At the scalar-relativistic LDA level, a pair of neutral Si and Pt atoms in vacuum (lowest state found, E(AB) − E(A) − E(B)) (remark: not checked against measurements) shows an interatomic potential at 0.6 Å of 858.0 eV, an interatomic potential at 0.7 Å of 505.9 eV and an interatomic potential at 0.8 Å of 309.0 eV.

At the transition-state theory on r2SCAN-D4//PBE0-D3(BJ) level, the gas-phase reaction Nb(NtBu)(NEt2)3 → Nb(NtBu)H(NEt2)2 + EtN=CHMe (remark: not checked against measurements; the saddle lies below the separated products) shows a decadic logarithm of k∞ in s⁻¹ at a temperature of 200 °C of -5.2, a decadic logarithm of k∞ in s⁻¹ at a temperature of 300 °C of -2.0 and a decadic logarithm of k∞ in s⁻¹ at a temperature of 400 °C of 0.3.

According to harmonic transition-state theory on rev-vdW-DF2, the reaction Hf(HN(CH3)2)(N(CH3)2)N* → Hf(N(CH3)2)N* + HN(CH3)2* on Hf/N-terminated HfN(100) (remark: this method missed its lab check on barriers; the program warned about an electronic state) has a log10 k$_{f}$(200 °C) in s⁻¹ of 4.8, a log10 k$_{f}$(300 °C) in s⁻¹ of 6.0, a log10 k$_{f}$(400 °C) in s⁻¹ of 6.9 and a log10 of the site-normalized backward rate constant in s⁻¹ at unit coverages, 300 °C of 8.7.

According to ωB97M-V//ωB97X-D3(BJ), the gas-phase dissociation GeCl4⁺ → GeCl3⁺ + Cl (remark: not checked against measurements) has a reaction energy for dissociation at 0 K of 0.92 eV.

According to PBEsol on rescaled r2SCAN geometries, a free-standing wire, 0.8 nm across and running along [100], of dimolybdenum nitride (I4$_{1}$/amd) (wire stoichiometry Mo$_{12}$N$_{6}$, 18 atoms in the 1D unit cell, temperature 300 K, axial current flow) (remark: not checked against measurements; partly reconstructed from the ideal cut) has a ballistic conductance at -0.2 eV relative to the Fermi level of 6.93 G₀, a ballistic conductance at -0.1 eV relative to the Fermi level of 6.16 G₀, a ballistic conductance at +0.1 eV relative to the Fermi level of 3.92 G₀ and a ballistic conductance at +0.2 eV relative to the Fermi level of 4.94 G₀.

According to scalar-relativistic r2SCAN, a pair of neutral Cs and Os atoms in vacuum (lowest-lying state found, unrestricted orbitals) has an expectation value of the total spin-squared operator S² at r = 0.9 Å of 0.75, an expectation value of the total spin-squared operator S² at r = 1 Å of 0.75, an expectation value of the total spin-squared operator S² at r = 1.1 Å of 0.75, an expectation value of the total spin-squared operator S² at r = 1.2 Å of 0.75, an expectation value of the total spin-squared operator S² at r = 1.3 Å of 0.75 and an expectation value of the total spin-squared operator S² at r = 1.4 Å of 0.76.

According to r2SCAN on r2SCAN+rVV10 geometries, intact adsorbed InCl3 on amorphous SiO$_{2}$ bearing 4.1 OH groups per square nanometer (at a coverage of 0.69/nm²) (remark: one small patch, and a learned potential made the glass; the surface is metastable, as it has a lower form) has an adsorbate-induced VL shift vs. the surface before adsorption of 0.38 eV.

At the r2SCAN+rVV10 level, SiH$_{3}$(NiPr$_{2}$) on the clean Ta-terminated (0001) surface of θ-TaN (not dissociated, surface concentration 1.12E14 cm-2) (remark: the surface is metastable, as it has a lower form; at best metastable, as a reacted form is lower in r2SCAN+rVV10) shows a net QTAIM charge of the adsorbate of -1.11 e and a Δφ upon adsorption of -1.66 eV.

According to r2SCAN+rVV10, the reaction ZrCl4* → ZrCl4(g) at the added Zr atom (originally bonded to 6 F) on β-ZrF4(100) with one added ZrF4 unit (1.54 nm² cell) (remark: not checked against measurements; a state may be metastable) has an E$_{des}$ of the etch product of 1.45 eV.

According to PBEsol, Mg/Si co-substituted AlN in the layered hexagonal phase, kept flat, with cation-site fractions of 12.5% and 12.5%, respectively (cell and ions relaxed to zero stress, single Al$_{36}$Mg$_{6}$Si$_{6}$N$_{48}$ SQS cell) (remark: not checked against measurements) has an a of 3.314 Å and a unit-cell parameter c of 4.143 Å.

At the r2SCAN with HSE06 band edges level, Mn$_{i}$ in 3C-carborundum (F-43m) (remark: a lower state may be missing; less sure for a partly filled d or f shell) shows a (2+/+) thermodynamic transition level above the valence band edge of 1.35 eV and a (2+/+) thermodynamic transition level below the conduction band edge of 0.88 eV.

At the ωB97M-V/SMD//B3LYP-D4 with 12 explicit outer waters level, the aqueous-phase ligand exchange between [Ge(H$_{2}$PO$_{4}$)(OH)$_{3}$(H$_{2}$O)] and H$_{3}$PO$_{4}$ yielding [Ge(H$_{2}$PO$_{4}$)$_{2}$(OH)$_{2}$(H$_{2}$O)] + H$_{2}$O (ligand, in any protonation state: phosphate) (remark: not checked against measurements, and ωB97M-V/SMD's mean absolute error on binding constants is 1.8 log units; a species may have a lower form) shows a log_10 K (25 °C) of 1.8 and a standard molar Gibbs energy of reaction at 25 °C of -10.2 kJ mol⁻¹.